Simulation summary

With r²SCAN, we obtain for a nanosheet of Ge2PBr (-2% equibiaxial in-plane strain) a theoretical band gap of 1.12 eV.
Calculations on monoclinic zinc metasilicate (ZnSiO3) in Cm, monoclinic (+2% biaxial (001) strain at constant perpendicular cell length) with PBEsol yield a theoretical band gap of 0.91 eV.
Calculations on AuInBr4 in C2/m with GW (G0W0 from PBE) yield a theoretical band gap of 1.62 eV.
Calculations on a nanosheet of HfSnSe4 with HSE06 (remark: doubtful: the gap is so narrow that the bands may be crossed or inverted) yield a theoretical band gap of 0.11 eV.
Calculations on SrAl2TiO6 in R32 with GW (G0W0 from PBE) yield a theoretical band gap of 3.38 eV.
With rSCAN, we obtain for In2PCl in P-6m2 a theoretical band gap of 0.73 eV.
Measurements on TaN (Fm-3m) find a band gap of 0 eV (NaCl type, a metal, no gap). Calculations on delta-tantalum nitride in Fm-3m, cubic with HSE06 yield a theoretical band gap of 0.00 eV.
As measured, unstrained GeS (Pnma) has a band gap of 1.8 eV (300 K). Calculations on alpha-germanium monosulfide (+2.4% biaxial (100) strain at constant perpendicular cell length) with HSE06@PBE yield a theoretical band gap of 1.99 eV.